First-principles data

1. NbN (niobium nitride) (P-6m2), W impurity, element-rich limits at μ_i = μ_i(pure element) or where a vacancy formation energy reaches zero, other compounds neglected: DFT (r2SCAN) (remark: this method missed its lab check) equilibrium activation energy of diffusion by Nb vacancies, from its most stable site (Nb-rich) 6.84 eV, equilibrium activation energy of diffusion by Nb vacancies, from its most stable site (N-rich) 4.19 eV